compound & symmetry & system & theory & remark & result \\
\hline
gaseous PdCl2 & - & name: palladium dichloride & r2SCAN-D4//ωB97X-D3(BJ) & not checked against measurements & vertical ionisation energy (VIE) 10.05 eV; adiabatic ionization potential 10.03 eV; EA_ad 3.69 eV; negative-ion vertical detachment energy 3.90 eV \\
aqueous-phase reaction of F⁻ with Ge(GeH$_3$)$_2$(SiH$_3$)-H (SiGe cluster model) that breaks the Ge-H bond & - & 3 further explicit waters, etchant at 1 mol/L, direct path with no adduct & LC-ωPBE-D3(BJ)/SMD//B3LYP-D4 & this method missed its lab check; ωB97M-V's barriers for Ge and SiGe are far above those from measured etch rates & ΔG‡ at 25 °C (maximum rise in G from the reactants or any prior minimum) 182.0 kJ/mol; decadic logarithm of the Eyring–Polanyi rate per bond in s⁻¹ at 25 °C with etchant at 1 mol dm⁻³ -19.1 \\
gas-phase reaction Si(CH3)2(N(CH3)2)2 + cyclo[OSiH2OSiH2OSiH2] → Si(CH3)2(N(CH3)2)(OSiH2OSiH2OSiH2N(CH3)2) & - & second reactant: a molecular model of a siloxane ring of three Si; surface modeled: silica & PBE0-D3(BJ)//ωB97X-D3(BJ) & not checked against measurements & Δ‡H at 298 K (singlet PES, referenced to separated reactants) 46.8 kJ/mol \\
anatase TiO2 & I41/amd & Ni on Ti's site & HSE06 & this charge state isn't settled & Ni–O nearest-neighbour bond length for charge -2 2.01 angstrom; off-center displacement of Ni (charge state -2) 0.00 angstrom; Ni–O nearest-neighbour bond length for charge -4 2.01 angstrom; off-center displacement of Ni (charge state -4) 0.01 angstrom \\